Simulation summary

## La4Zn4Ge2InSn (space group Imm2)
DFT-PBEsol results
remark: doubtful: the cell and its end members may not have kept one structure
alloy formation enthalpy from the P-6m2 parent compounds La$_2$Zn$_2$GeSn and La$_2$Zn$_2$GeIn: 4.805 meV atom⁻¹